Calculated properties

scalar-relativistic MP2 run on cobalt–strontium neutral-atom pair in isolation, lowest electronic state found, relative to the separate atoms (remark: not checked against measurements) finished: V(r = 0.35 Å) = 4569.0 eV, V(r = 0.4 Å) = 3162.2 eV, V(r = 0.45 Å) = 2272.8 eV, V(r = 0.5 Å) = 1661.4 eV, V(r = 0.6 Å) = 932.3 eV, V(r = 0.7 Å) = 535.9 eV
r²SCAN+rVV10 run on a-SiO2 with a surface OH coverage of 4.1 per nm², inhibitor layer of FC6H4NH2 (bound by FC6H4NH2 + OH* → C6H5NF* + H2O), 1.45 nm² cell (remark: this method missed its lab check on layers' densities and losses; one patch of a glass that a learned potential made; the full layer is unfavourable at 200 °C and 100 Pa; the slab has a lower form; this layer may not form) finished: θ_sat, until sites run out or further molecules gain over 0.6 eV less than the first = 3.4 molecules per nm²
LDA run on Ca-doped polar orthorhombic ZrO2 (Pca2₁) with Ca on 9.38% of cation sites and charge-compensating vacancies on 4.69% of O sites, stress-free, one quasi-random Zr29Ca3O61 cell, single domain, axis 1 the long one and 3 along the polarization as counted from fluorite (remark: not checked against measurements; the polar phase is strongly distorted; functionals disagree widely) finished: e33 = -0.97 C/m²
detailed balance with unit sticking on optB88-vdW//rev-vdW-DF2 run on CHCCHCO adsorbed on the Co(0001) surface (remark: the same calculation in rev-vdW-DF2 missed its lab check on binding energies) finished: log10 of the desorption rate constant in s⁻¹ at 200 °C = -19.3, log10 of the desorption rate constant in s⁻¹ at 300 °C = -12.5, log10 of the desorption rate constant in s⁻¹ at 400 °C = -7.7